[r2SCAN ΔSCF on r2SCAN+rVV10 geometries] α-cristobalite SiO2(101) with 4.9 single silanols per nm², C atom (bonded to 3 H and In; one of 3 alike) of intact adsorbed InMe3, coverage 0.61 per nm² (remark: its lab check passed, but had no case like this): binding energy E_b of the carbon 1s level with respect to the vacuum level of the surface without adsorbates (calibrated to one measured line) = 288.60 eV